## Zr2FeAl3 (space group R-3m)
DFT-r2SCAN results
current spin polarization (I<sub>maj</sub> − I<sub>min</sub>)/(I<sub>maj</sub> + I<sub>min</sub>): 1 %
smallest unscreened plasma frequency for any polarisation direction: 3.16 eV
intraband plasma frequency maximised over crystal directions: 4.22 eV
resistivity–mean free path product: 14.3 10⁻¹⁶ Ω m²
resistivity times electron mean free path along the axis where the product is smallest: 10.5 10⁻¹⁶ Ω m²
resistivity × electron MFP, worst axis: 17.4 10⁻¹⁶ Ω m²

## CoPaSi (space group Pnma)
DFT-r2SCAN results
current spin polarization (I<sub>maj</sub> − I<sub>min</sub>)/(I<sub>maj</sub> + I<sub>min</sub>): 0.00 %
smallest unscreened plasma frequency for any polarisation direction: 0.50 eV
intraband plasma frequency maximised over crystal directions: 0.73 eV
resistivity–mean free path product: 231.6 10⁻¹⁶ Ω m²
resistivity times electron mean free path along the axis where the product is smallest: 175.5 10⁻¹⁶ Ω m²
resistivity × electron MFP, worst axis: 311.0 10⁻¹⁶ Ω m²

## Al<sub>3</sub>ReZr<sub>2</sub> (space group P6<sub>3</sub>/mmc)
DFT-r2SCAN results
current spin polarization (I<sub>maj</sub> − I<sub>min</sub>)/(I<sub>maj</sub> + I<sub>min</sub>): 0.00 %
smallest unscreened plasma frequency for any polarisation direction: 1.28 eV
intraband plasma frequency maximised over crystal directions: 2.62 eV
resistivity–mean free path product: 50.1 10⁻¹⁶ Ω m²
resistivity times electron mean free path along the axis where the product is smallest: 29.6 10⁻¹⁶ Ω m²
resistivity × electron MFP, worst axis: 76.6 10⁻¹⁶ Ω m²

## Al<sub>9</sub>Ac<sub>2</sub> (space group I4/mmm)
DFT-r2SCAN results
current spin polarization (I<sub>maj</sub> − I<sub>min</sub>)/(I<sub>maj</sub> + I<sub>min</sub>): 0.00 %
smallest unscreened plasma frequency for any polarisation direction: 2.43 eV
intraband plasma frequency maximised over crystal directions: 4.17 eV
resistivity–mean free path product: 21.1 10⁻¹⁶ Ω m²
resistivity times electron mean free path along the axis where the product is smallest: 16.8 10⁻¹⁶ Ω m²
resistivity × electron MFP, worst axis: 43.3 10⁻¹⁶ Ω m²

## Co<sub>2</sub>Fe<sub>3</sub>Th (space group P6/mmm)
DFT-r2SCAN results
current spin polarization (I<sub>maj</sub> − I<sub>min</sub>)/(I<sub>maj</sub> + I<sub>min</sub>): 22 %
smallest unscreened plasma frequency for any polarisation direction: 3.33 eV
intraband plasma frequency maximised over crystal directions: 4.52 eV
resistivity–mean free path product: 14.9 10⁻¹⁶ Ω m²
resistivity times electron mean free path along the axis where the product is smallest: 10.1 10⁻¹⁶ Ω m²
resistivity × electron MFP, worst axis: 19.6 10⁻¹⁶ Ω m²

## AlPtSc (space group P6<sub>3</sub>/mmc)
DFT-r2SCAN results
current spin polarization (I<sub>maj</sub> − I<sub>min</sub>)/(I<sub>maj</sub> + I<sub>min</sub>): 0.00 %
smallest unscreened plasma frequency for any polarisation direction: 4.61 eV
intraband plasma frequency maximised over crystal directions: 6.07 eV
resistivity–mean free path product: 12.9 10⁻¹⁶ Ω m²
resistivity times electron mean free path along the axis where the product is smallest: 9.1 10⁻¹⁶ Ω m²
resistivity × electron MFP, worst axis: 16.4 10⁻¹⁶ Ω m²

## D022 TaAl3 (space group I4/mmm)
DFT-r2SCAN results
current spin polarization (I<sub>maj</sub> − I<sub>min</sub>)/(I<sub>maj</sub> + I<sub>min</sub>): 0.00 %
smallest unscreened plasma frequency for any polarisation direction: 1.88 eV
intraband plasma frequency maximised over crystal directions: 1.95 eV
resistivity–mean free path product: 58.5 10⁻¹⁶ Ω m²
resistivity times electron mean free path along the axis where the product is smallest: 50.1 10⁻¹⁶ Ω m²
resistivity × electron MFP, worst axis: 63.9 10⁻¹⁶ Ω m²

## AlFeHf (space group Imma)
DFT-r2SCAN results
current spin polarization (I<sub>maj</sub> − I<sub>min</sub>)/(I<sub>maj</sub> + I<sub>min</sub>): 16 %
smallest unscreened plasma frequency for any polarisation direction: 3.05 eV
intraband plasma frequency maximised over crystal directions: 4.41 eV
resistivity–mean free path product: 14.3 10⁻¹⁶ Ω m²
resistivity times electron mean free path along the axis where the product is smallest: 11.4 10⁻¹⁶ Ω m²
resistivity × electron MFP, worst axis: 22.1 10⁻¹⁶ Ω m²